formula  space group  case  functional  remark  result
wurtzite GaN with 41.7% Er on the cation sublattice  -  zero external stress, random alloy modelled by one Ga₂₈Er₂₀N₄₈ SQS  r2SCAN+rVV10  -  mean Bader net atomic charge on gallium 1.61 e; mean Bader net atomic charge on erbium 1.90 e; mean Bader net atomic charge on nitrogen -1.73 e
wurtzite gallium nitride  -  Ge_Ga-Li_Ga associate, Cs geometry, charge q = -1  PBEsol at r2SCAN's lattice  -  interatomic distance d_Li–N from the defect Li, averaged over 4 adjacent N atoms 2.032 Å
Si–N bond cleavage by aqueous OH⁻ in the silicon nitride cluster model Si(NH₂)₃-NHSiH₃  -  associative attack at 1 molar etchant, with 3 more water molecules included explicitly  ωB97M-V/SMD//B3LYP-D4  this method missed its lab check  electronic energy of the product complex relative to the isolated reactants -86.5 kJ mol⁻¹
cyclo[C(CH(CH₃)₂)CHCHC(CH₃)(O)CHCH]_ad → cyclo[C(CH(CH₃)₂)CHCC(CH₃)(O)CHCH]_ad + H_ad on the (101̄5) surface of Ru  -  -  r2SCAN+rVV10//rev-vdW-DF2  not checked against measurements  reaction energy with each species adsorbed separately -0.26 eV
wurtzite Al0.75Sc0.25N with Ga on 8.33% of the cation sites  -  (0001) film at -3% biaxial strain, one quasi-random Al32Sc12Ga4N48 cell  r2SCAN+rVV10  -  average Born effective charge of Al perpendicular to the c axis 2.60 e; mean Z*_∥(Al), parallel to c 2.71 e; average Born effective charge of Ga perpendicular to the c axis 2.60 e; mean Z*_∥(Ga), parallel to c 2.71 e; average Born effective charge of Sc perpendicular to the c axis 3.05 e; mean Z*_∥(Sc), parallel to c 3.15 e
gaseous Rh(OH)  -  name: hydroxorhodium  B2GP-PLYP-D3(BJ)//ωB97X-D3(BJ)  the singlet is spin-contaminated, so the true gap is probably about twice this  E_el(S = 0) − E_el(S = 1) 0.30 eV
ring opening of cyclic C6* to a C6* chain on the Rh(111) surface  -  chain-C6: a chain of bare carbon atoms, ring-C6: a ring of bare carbon atoms  optB88-vdW//rev-vdW-DF2  the same calculation in rev-vdW-DF2 missed its lab check  energy barrier for the surface reaction from the adsorbed initial state 1.15 eV
MgO  Fm-3m  interstitial H, charge +1, atom: O with 1 H at 0.98 Å and 6 Mg at 2.17 to 2.29 Å, 1.0 Å from the defect  HSE06 ΔSCF on r2SCAN geometries  such values missed their lab check; r2SCAN's shift here is over 25% off that measured for like bonds  ΔBE(O 1s) vs. defect-free bulk 3.27 eV
a free-standing (001) film of 6 cation layers cut from polar orthorhombic (Pca21) Hf0.5Zr0.5O2  -  polar axis c, Hf and Zr in alternate planes, with 2 H2O taken up on each face per 26 Å² cell, faces named by its polarization as cut  r2SCAN+rVV10  not checked against measurements; the film left that phase as it relaxed, and what it became depends on the search  d_avg(OH–cation) for 2-fold coordination at the positive polar surface 2.10 Å; mean atoms-in-molecules (AIM) charge of OH shared by 2 cations on the positively poled face -0.66 e; avg. H₂O–cation bond length (H₂O bound to 1 cation, positive polar face) 2.21 Å; average QTAIM charge of H₂O with 1 cation neighbor at the surface with positive polarization charge -0.01 e
amorphous In-Ga-Zn-O (In:Ga:Zn = 1:3:2)  -  random O atom, undefected  r2SCAN with half a core hole  such values missed their lab check; a learned potential made the glass  O K-edge XAS centroid (528–548 eV, 1 eV broadening, calibrated to the measured ZnO peak), averaged over the 8 sites bonded to 2 Ga and 1 Zn 539.13 eV; mean O K-edge centroid energy for O bonded to 3 Ga (6 sites, 528–548 eV window, 1 eV broadening, calibrated against the experimental ZnO peak) 539.27 eV; O K-edge XAS centroid (528–548 eV, 1 eV broadening, calibrated to the measured ZnO peak), averaged over the 3 sites bonded to 2 In and 1 Ga 538.50 eV; intensity-weighted mean energy of O K-edge absorption in the 528–548 eV range, averaged over the 3 sites where the absorber bonds to 1 In, 1 Ga and 1 Zn, with spectra broadened by 1 eV and calibrated to the measured peak of ZnO 539.07 eV
an As dangling bond (backed by three Ga) near the interface of HfO2 on GaAs(110)  -  1.3 Å into the GaAs from interface 1, the upper (110) face of GaAs against HfO2, total charge 0, reaction: As• + H2 → As-H + H  HISS  one path at one site in one model; the released atom ends up bonded, not free; an end point may not be fully relaxed; not checked against measurements  energy of the transition state relative to the neutral passivated site alone and a free H atom -0.48 eV; energy of the final state relative to the neutral passivated site alone and a free H atom -0.63 eV
amorphous Ga-Zn-O with Ga:Zn = 1:5  -  Ga atom (bonded to 4 O at 1.83 to 1.90 Å) (the lower in coupling of 2 such), sample 2, generated by quenching, no defect introduced  DFT-r2SCAN  such values missed their lab check; a learned potential made the glass; the sign means little, as η is near 1  quadrupole interaction constant C_Q of the ⁷¹Ga nucleus -10.9 MHz; EFG asymmetry parameter η 0.90
ZrO₂:Ba (Pca2₁, 9.38% cation-site substitution, 4.69% of O sites vacant for charge balance)  -  at zero stress, single quasirandom Zr₂₉Ba₃O₆₁ supercell without domain walls, tensor axes: 1 long axis, 3 along P (P = 0 in fluorite)  r2SCAN+rVV10  not checked against measurements; the polar phase is strongly distorted  d33 -2.3 pm/V; d31 3.3 pm/V; d32 -4.4 pm/V; d15 7.0 pm/V; d24 7.0 pm/V; effective thin-film piezoelectric constant d33,f, clamped in plane, along c -2.70 pm/V
B at the Ir(111)/TiN(111) coincidence interface with N-terminated TiN  -  solute at the most compressed of the Ir sites, 1.02 nm² of interface per solute, matching 16:13 surface unit cells, rotated 13.9°, TiN at 0.8% and 0.8% strain  DFT-r2SCAN  not checked against measurements; an idealized interface, with no sites tried inside the TiN; the solute relaxes over 1 Å off that site  solute segregation energy, referenced to an interstitial site in bulk Ir (negative values favour segregation) -0.72 eV
splitting of surface-bound CH₂ into surface-bound CH and one hydrogen adatom on the (001) face of beta-Mo₂N terminated by molybdenum and nitrogen  -  -  harmonic transition-state theory on optB88-vdW//rev-vdW-DF2  the same calculation in rev-vdW-DF2 missed its lab check on barriers  log10(k_1/s⁻¹), forward step, T = 200 °C 12.3; log10(k_1/s⁻¹), forward step, T = 300 °C 12.4; log10(k_1/s⁻¹), forward step, T = 400 °C 12.5; log₁₀(k_−1/s⁻¹), reverse step, per site with θ = 1 for each reacting adsorbate, T = 300 °C 6.8
ferroelectric LiNbO3  R3c  Ge on Li's site  DFT-HSE06  the host's gap is unsure  (3+/+) thermodynamic transition level above the valence band edge 4.12 eV; (3+/+) thermodynamic transition level below the conduction band edge 1.11 eV
HfCp(NMe2)3 adsorbed on dried amorphous SiO2, with strained, exposed Si and 1.4 free OH per nm²  -  non-dissociative adsorption, θ = 0.69 nm⁻²  r2SCAN+rVV10  partly dissociated, with a bond stretched by over 18%; one small patch, and a learned potential made the glass; the surface is metastable, as it has a lower form  minimum Hf-O distance between adsorbate Hf and surface O 2.04 Å; minimum N-Si distance between adsorbate N and surface Si 1.84 Å; largest change in hafnium-nitrogen bond length on adsorption 0.457 Å; largest change in hafnium-carbon bond length on adsorption 0.059 Å; largest change in carbon-nitrogen bond length on adsorption 0.038 Å
gas-phase dissociation MoMeCl5 → MoCl5 + CH3  -  -  ωB97M-V//ωB97X-D3(BJ)  not checked against measurements  BDE at 0 K 0.32 eV
amorphous In-Zn-O with In:Zn = 1:5  -  O atom (neighbours Zn at 1.93 Å (which has 4 O), Zn at 2.05 Å (4 O), In at 2.16 Å (6 O), In at 2.23 Å (6 O); 5.12 Å from the defect) at interstitial H (charge 0; as H on metal; nearest metals Zn at 1.7 Å, Zn at 1.7 Å, In at 2.8 Å, Zn at 3.0 Å and In at 3.0 Å)  HSE06 on r2SCAN geometries  a learned potential made the glass; the structure isn't a minimum in HSE06; this form is never the stable one in HSE06  atomic s spin population ρ_s in the PAW sphere 0.002 electrons; atomic p spin population (PAW sphere) 0.092 electrons
model native oxide of Cu: Cu₂O(100), bridging OH coverage 5.6 per nm²  -  reaction O-H* + MoO2Br2 → O-MoOBr2(OH)*, slab cell with a surface area of 1.43 nm²  r2SCAN+rVV10  -  net Bader charge of the reacting H atom at the TS 0.61 e; net Bader charge of the reacting Mo atom at the TS 2.20 e
S_Ni at the (111) twin boundary of MnP-type NiSi  -  solute at the most compressed Ni site of the GB, 1 atom per 1.14 nm²  DFT-r2SCAN  not checked against measurements  ΔE_seg from a substitutional site in bulk NiSi (negative = attractive) -0.11 eV
O vacancy close to the Si(001)/HfO₂ interface  -  5.3 Å into the amorphous HfO2 from interface 1, the upper (001) face of Si against HfO2, at a site bonded to 3 Hf, Fermi level at the VBM of Si, against O2 molecules  DFT-r2SCAN  one site in one model; not checked against measurements  defect formation energy in charge state +1 5.14 eV; defect formation energy in charge state 0 6.54 eV
cadmium-doped Hf₀.₅Zr₀.₅O₂, monoclinic P21/c polymorph, 6.25% cation-site substitution, 3.12% of O sites vacant as compensation  -  zero external stress, random alloy modelled by one Hf₁₅Zr₁₅Cd₂O₆₂ SQS  r2SCAN+rVV10  not checked against measurements  ΔE relative to the polar Pca2_1 phase -33.2 meV per formula unit
amorphous indium gallium oxide (In:Ga = 3:1 in atomic ratio) with interstitial oxygen  -  charge 0, as a peroxide ion, with O bonded to In at 2.09 Å, In at 2.23 Å, and O bonded to In at 2.20 Å, In at 2.22 Å  DFT-r2SCAN  a learned potential made the glass  length of the O-O bond 1.460 Å; highest harmonic LVM wavenumber of the defect in a rigid host 929 cm⁻¹; average Bader charge of those O atoms -0.70 e